aqueous oxidation of the Si-B bond of SiH2(OH)-BH3⁻ (a cluster model of boron-doped silicon) by HO2⁻, 3 further explicit waters, etchant at 1 mol/L, one-step oxidation; ωB97M-V/SMD//B3LYP-D4 (remark: this method missed its lab check; the change with temperature is unreliable; continuum solvation is poor at so high a charge); Gibbs energy of activation at 80 °C taken as the largest increase from the reactants or any preceding minimum 97.1 kJ mol⁻¹; log10(k_Eyring/s⁻¹) per bond at 80 °C with 1 mol/L etchant -1.5
Si-H oxidation in SiH₂(GeH₃)-H (SiGe model cluster) by CH3COOOH(aq), 3 further explicit waters, etchant at 1 mol/L, multistep oxidation; ωB97M-V/SMD//B3LYP-D4 (remark: this method missed its lab check; the change with temperature is unreliable); Gibbs energy of activation at 80 °C taken as the largest increase from the reactants or any preceding minimum 146.9 kJ mol⁻¹; log10(k_Eyring/s⁻¹) per bond at 80 °C with 1 mol/L etchant -8.9
GeO₂ etching in water (cluster Ge(OH)₃-OGe(OH)₃, Ge-O bond broken by 2 HF), 3 further explicit waters, etchant at 1 mol/L, its parts already together, associative path; ωB97M-V/SMD//B3LYP-D4 (remark: this method missed its lab check; the change with temperature is unreliable); Gibbs energy of activation at 80 °C taken as the largest increase from the reactants or any preceding minimum 48.4 kJ mol⁻¹; common logarithm of the transition-state theory (TST) rate per bond per second with 1 molar pre-associated etchant at 80 °C 5.7
In–P bond cleavage in In(OH)₂(H₂O)-PH₂ (a cluster model of InP) by HF in aqueous solution, no further explicit waters, etchant at 1 mol/L, a path on which the metal first binds the new group; ωB97M-V/SMD//B3LYP-D4 (remark: this method missed its lab check; the change with temperature is unreliable; the metal has fewer neighbors than in many solids, so may react far more easily than its film; the metal may hold too few waters; ωB97M-V's barriers on metals are below measured ones); maximum Gibbs energy rise from the reactants or any on- or off-path minimum to a later transition state at 80 °C 105.4 kJ mol⁻¹; log10(k_Eyring/s⁻¹) per bond at 80 °C with 1 mol/L etchant -2.7
aqueous cleavage of the Si-N bond of Si(OH)2-NH in the ring Si(OH)2NH(SiH2NH) (a cluster model of silicon nitride) by F⁻, 3 further explicit waters, etchant at 1 mol/L, associative path; ωB97M-V/SMD//B3LYP-D4 (remark: this method missed its lab check; the change with temperature is unreliable; ωB97M-V's Si-N barriers are far below those from measured etch rates); Gibbs energy of activation at 80 °C taken as the largest increase from the reactants or any preceding minimum 45.3 kJ mol⁻¹; log10(k_Eyring/s⁻¹) per bond at 80 °C with 1 mol/L etchant 6.2
Si-O bond breaking by acid hydrolysis (H₃O⁺, aqueous) in the Si(OH)F₂-OSi(OH)₃ cluster model of SiO₂, 3 further explicit waters, etchant at 1 mol/L, associative path; ωB97M-V/SMD//B3LYP-D4 (remark: this method missed its lab check; the change with temperature is unreliable; probably too high, as the hydronium must stay beside the bond); Gibbs energy of activation at 80 °C taken as the largest increase from the reactants or any preceding minimum 86.0 kJ mol⁻¹; log10(k_Eyring/s⁻¹) per bond at 80 °C with 1 mol/L etchant 0.1; Gibbs energy of activation at 160 °C taken as the largest increase from the reactants or any preceding minimum 103.1 kJ mol⁻¹; log10(k_Eyring/s⁻¹) per bond at 160 °C with 1 mol/L etchant 0.5
Ga–N bond cleavage in [Ga(OH)₃–NH₂]⁻ (a cluster model of GaN in alkaline solution) by aqueous OH⁻, 3 further explicit waters, etchant at 1 mol/L, hydrolysis; ωB97M-V/SMD//B3LYP-D4 (remark: this method missed its lab check; the change with temperature is unreliable; continuum solvation is poor at so high a charge; the metal has fewer neighbors than in many solids, so may react far more easily than its film; the metal may hold too few waters; ωB97M-V's barriers on metals are below measured ones); Gibbs energy of activation at 80 °C taken as the largest increase from the reactants or any preceding minimum 25.2 kJ mol⁻¹; log10(k_Eyring/s⁻¹) per bond at 80 °C with 1 mol/L etchant 9.1
aqueous oxidation of the Si-Si bond of SiF-Si at a corner of a ten-atom cage cut from silicon and capped with H, as on a (111) face (a cluster model of silicon) by H2O2, 3 further explicit waters, etchant at 1 mol/L, multistep oxidation; ωB97M-V/SMD//B3LYP-D4 (remark: this method missed its lab check; the change with temperature is unreliable); Gibbs energy of activation at 80 °C taken as the largest increase from the reactants or any preceding minimum 99.1 kJ mol⁻¹; log10(k_Eyring/s⁻¹) per bond at 80 °C with 1 mol/L etchant -1.8
aqueous Si-Si cleavage reaction between HF and the Si(OH)₃-SiH₃ cluster model of silicon, no further explicit waters, etchant at 1 mol/L, direct path with no adduct; ωB97M-V/SMD//B3LYP-D4 (remark: this method missed its lab check; the change with temperature is unreliable); Gibbs energy of activation at 80 °C taken as the largest increase from the reactants or any preceding minimum 169.7 kJ mol⁻¹; log10(k_Eyring/s⁻¹) per bond at 80 °C with 1 mol/L etchant -12.2
oxidative attack of HO₂⁻ on the Si–Si bond of the SiH₂(SiH₃)–SiH₃ cluster model of Si in water, 3 further explicit waters, etchant at 1 mol/L, multistep oxidation; ωB97M-V/SMD//B3LYP-D4 (remark: this method missed its lab check; the change with temperature is unreliable); Gibbs energy of activation at 80 °C taken as the largest increase from the reactants or any preceding minimum 57.8 kJ mol⁻¹; log10(k_Eyring/s⁻¹) per bond at 80 °C with 1 mol/L etchant 4.3
the aqueous cleavage of the Si-O bond of Si(OSiH3)3-OH (a cluster model of SiO2) by H2SO4, 3 further explicit waters, etchant at 1 mol/L, its parts already together, associative path; ωB97M-V/SMD//B3LYP-D4 (remark: this method missed its lab check; the change with temperature is unreliable); Gibbs energy of activation at 80 °C taken as the largest increase from the reactants or any preceding minimum 85.4 kJ mol⁻¹; common logarithm of the transition-state theory (TST) rate per bond per second with 1 molar pre-associated etchant at 80 °C 0.2; Gibbs energy of activation at 160 °C taken as the largest increase from the reactants or any preceding minimum 102.3 kJ mol⁻¹; common logarithm of the transition-state theory (TST) rate per bond per second with 1 molar pre-associated etchant at 160 °C 0.6
Si-Si cleavage by F⁻(aq) in SiGe modeled as the SiH₂(OH)-Si(SiH₃)₂GeH₃ cluster, 3 further explicit waters, etchant at 1 mol/L, associative path; ωB97M-V/SMD//B3LYP-D4 (remark: this method missed its lab check; the change with temperature is unreliable); Gibbs energy of activation at 80 °C taken as the largest increase from the reactants or any preceding minimum 44.5 kJ mol⁻¹; log10(k_Eyring/s⁻¹) per bond at 80 °C with 1 mol/L etchant 6.3
the aqueous cleavage of the Si-Cl bond of Si(OSiH3)2(OH)-Cl (a cluster model of SiO2 with leftover Cl) by OH⁻, 3 further explicit waters, etchant at 1 mol/L, direct path with no adduct; ωB97M-V/SMD//B3LYP-D4 (remark: this method missed its lab check; the change with temperature is unreliable); Gibbs energy of activation at 80 °C taken as the largest increase from the reactants or any preceding minimum 47.5 kJ mol⁻¹; log10(k_Eyring/s⁻¹) per bond at 80 °C with 1 mol/L etchant 5.8
aqueous cleavage of the Si-C bond of Si(OH)3-C≡CH (a cluster model of a low-k film, as made or after a plasma) by OH⁻, 3 further explicit waters, etchant at 1 mol/L, associative path; ωB97M-V/SMD//B3LYP-D4 (remark: this method missed its lab check; the change with temperature is unreliable); Gibbs energy of activation at 80 °C taken as the largest increase from the reactants or any preceding minimum 56.9 kJ mol⁻¹; log10(k_Eyring/s⁻¹) per bond at 80 °C with 1 mol/L etchant 4.5
aqueous-phase reaction of H2O with Si(OH)₃-SiH₃ (Si cluster model) that breaks the Si-Si bond, 4 further explicit waters, in pure water, associative path; ωB97M-V/SMD//B3LYP-D4 (remark: this method missed its lab check; the change with temperature is unreliable); Gibbs energy of activation at 80 °C taken as the largest increase from the reactants or any preceding minimum 103.1 kJ mol⁻¹; log10 of the per-bond transition state theory rate in s⁻¹ at 80 °C in pure H2O -2.4; Gibbs energy of activation at 160 °C taken as the largest increase from the reactants or any preceding minimum 118.2 kJ mol⁻¹; log10 of the per-bond transition state theory rate in s⁻¹ at 160 °C in pure H2O -1.3
the aqueous cleavage of the Si-Ge bond of SiH2(OH)-GeH3 (a cluster model of SiGe) by F⁻, 3 further explicit waters, etchant at 1 mol/L, associative path; ωB97M-V/SMD//B3LYP-D4 (remark: this method missed its lab check; the change with temperature is unreliable; rough, as its top isn't a saddle; ωB97M-V's barriers for Ge and SiGe are far above those from measured etch rates); Gibbs energy of activation at 80 °C taken as the largest increase from the reactants or any preceding minimum 57.1 kJ mol⁻¹; log10(k_Eyring/s⁻¹) per bond at 80 °C with 1 mol/L etchant 4.4